Simulation summary

With r2SCAN+rVV10, we obtain for the reaction MoCl5 → MoCl5* (between the inhibitors) at a full inhibitor layer of bis(dimethylamino)dimethylsilane (bound by SiMe2(NMe2)2 + H* → SiC4H12N* + C2H7N; 1.8 per nm²) on non-crystalline Al₂O₃ with 7.2 surface OH groups per square nanometer (lateral cell area: 1.11 nm²) (remark: not checked against measurements; one patch of a glass that a learned potential made; the slab has a lower form) a reaction energy (from the separated reactants to the adsorbed products) of -1.91 eV.
Calculations on the reaction Ru(tmm)(CO)3 → C7H5O3Ru* + H* (by C-H scission; Ru(tmm)(CO)3 = tricarbonyl(trimethylenemethane)ruthenium) on a-WO₃ surface (4.1 OH nm⁻²) representing the native oxide of tungsten (1.46 nm² surface unit cell, gas-phase pressure of 10 Pa) with transition-state theory on ωB97M-V//r2SCAN+rVV10 (remark: r2SCAN+rVV10 missed its lab check on sticking probabilities; one patch of a glass that a learned potential made; with estimated vibrations) yield a log10 of the rate constant of the reaction from the adsorbed state in s⁻¹ (250 °C) of -6.4.
With HSE06 hybrid DFT, we obtain for a Co interstitial defect (Coᵢ) in AlIn₃As₄ [No. 215] (atomically ordered alloy) (remark: a lower state may be missing; a further charge may be stable; this method missed its lab check) a lowest stable charge of 0.00 e.
Calculations on RuBr3 [P63/mcm] with rev-vdW-DF2 (remark: not checked against measurements; has imaginary modes; open d shells are described poorly without a U) yield a harmonic enthalpy of formation at 298 K (from solid Ru and Br2 gas at 1 bar) of -0.513 eV/atom.
Calculations on Zr substituting for Ga (Zr_Ga) in α-Ga₂O₃ (using elemental reference phases for the atomic chemical potentials) with rev-vdW-DF2 with HSE06 band edges (remark: not checked against measurements) yield a formation energy with Fermi level in mid gap of -4.24 eV and a most stable charge with Fermi level in mid gap of 1 e.
With PBEsol on rescaled r2SCAN geometries, we obtain for an unsupported 0.57-nm-thick nanosheet with (110) faces, made of Al₂Cu [No. 140] (atomic layers: 5, termination: Al on both faces, as-cut spacing to next Al layer: 1.35 Å, adsorbate: ordered O on top face, coverage: 4.9 atoms/nm², temperature: 300 K, transport direction: [1-1-1]) (remark: not checked against measurements) a ballistic conductance per width of 3.00 G₀/nm, a ballistic conductance per cross-sectional area of 0.411 ×10¹⁵ S/m², a ratio to the bulk's ballistic conductance per area of 0.418, a ratio to the bulk's conductivity (at the same constant relaxation time) of 0.293 and a ratio to the clean film's ballistic conductance (along the same crystal direction) of 0.368.
With RPA@PBEsol//r2SCAN+rVV10, we obtain for H₂O on the bare iridium (111) surface (intact molecule, surface coverage 0.98 nm^-2) (remark: this method missed its lab check) an adsorption energy (negative if bound) of -0.37 eV.
With HSE06 hybrid DFT, we obtain for a Ru interstitial defect (Ruᵢ) in HfSiO₄ [No. 141] (remark: a lower state may be missing; less sure for a partly filled d or f shell; the host's gap may be too narrow; this method missed its lab check) a transition level above valence band (+1/0) of 4.27 eV, a transition level below conduction band (+1/0) of 2.95 eV, a transition level above valence band (0/-2) of 5.23 eV and a transition level below conduction band (0/-2) of 1.99 eV.
With r2SCAN+rVV10, we obtain for a top Si atom (originally bonded to 4 O) carrying 2 acnac (the surface has 2 H on its O atoms; acnac = 4-iminopent-2-en-2-olate) on amorphous SiO2 with 1.4 free OH per nm² (1.45 nm² cell) (remark: another bridge of the slab opens too; one patch of a glass that a learned potential made; the site is in a strained three-membered ring; the surface is metastable, as it has a lower form) a Bader charge of the Si atom of 3.33 e, a total Bader charge of the ligands of -1.59 e, an outward displacement of the Si atom of 0.31 Å, a length of the Si atom's shortest bond to the surface of 1.74 Å and a number of the Si atom's remaining bonds to the surface of 2.
With r2SCAN meta-GGA, we obtain for an O atom (bonded to 1 In and 2 Ga at 1.84 to 2.20 Å) in In-Ga-Zn oxide (amorphous, 4:2:3 metal atomic ratio) (pristine, quenched model 3) (remark: such values missed their lab check; a learned potential made the glass) a quadrupole coupling C_Q of ¹⁷O of 4.97 MHz and a field-gradient asymmetry η of 0.87.
Calculations on Nb-doped 2H-MoTe₂ (P63/mmc, 12.5% of Mo sites substituted, 1.6×10²¹ cm⁻³) (layered bulk crystal, periodic neutral dopants, pristine r2SCAN+rVV10 cell, no SOC) with r2SCAN on r2SCAN+rVV10 geometries (remark: not checked against measurements; the band is ill-defined at some k-points) yield a band velocity relative to the undoped band's (corrected for the array's band folding, at the Fermi surface) of 0.90, a spectral weight kept by the unfolded band (at the Fermi surface) of 72 %, a share of the band on Nb (at the Fermi surface) of 11 % and a share of the band on the replaced atom before doping (at the Fermi surface) of 10 %.
Calculations on the reaction SiH3CH3* → CH3* + SiH3* on Si-terminated NbSi2(10-12) with optB88-vdW//rev-vdW-DF2 (remark: not checked against measurements) yield a reaction energy (each species adsorbed separately) of -0.46 eV.
Calculations on vanadium substituting for Ge in zinc-blende GeSi (ordered structure, charge state -1, 2 unpaired electrons, free-carrier scattering neglected, defect concentration 1 × 10²⁰ cm⁻³) with r2SCAN + T-matrix and Boltzmann transport (remark: this method missed its lab check on dopants that give free carriers; leaves out scattering by the defect's spin or reorientation; the real, disordered material conducts heat much less well) yield a reduction of the lattice thermal conductivity at 300 K of 57 % and an added thermal resistivity at 300 K of 11 m K/kW.
Calculations on orthorhombic Pbcn (non-polar) HfO₂ doped with W at a 6.25% cation-site fraction, charge balanced by cation vacancies at a 3.12% cation-site fraction (cell and ions relaxed to zero stress, single Hf₂₉W₂O₆₄ SQS cell) with r2SCAN meta-GGA (remark: not checked against measurements) yield a shortest edge of the pseudocubic cell of 4.903 Å, a middle edge of the pseudocubic cell of 5.201 Å and a longest edge of the pseudocubic cell of 5.723 Å.
With r2SCAN + T-matrix and Boltzmann transport, we obtain for Ge substituting for Ga (Ge_Ga) in ZB GaAs (1×10²⁰ cm⁻³ of defects in the +1 charge state, neglecting phonon-carrier scattering) (remark: this method missed its lab check on dopants that give free carriers) a mean phonon-defect scattering rate from the mass change alone (0.5 THz) of 1.9e-05 ns⁻¹, a mean phonon-defect scattering rate from the mass change alone (1 THz) of 0.00039 ns⁻¹, a mean phonon-defect scattering rate from the mass change alone (1.5 THz) of 0.0032 ns⁻¹, a mean phonon-defect scattering rate from the mass change alone (2 THz) of 0.027 ns⁻¹, a mean phonon-defect scattering rate from the mass change alone (3 THz) of 0.073 ns⁻¹ and a mean phonon-defect scattering rate from the mass change alone (4 THz) of 0.012 ns⁻¹.
Calculations on the formation of the SnF₃(CO)⁺/F⁻ ion pair in electron collisions with free SnF₄(CO) molecules with PBE0-D3(BJ)//ωB97X-D3(BJ) (remark: not checked against measurements) yield a thermochemical threshold energy at 0 K of 10.10 eV.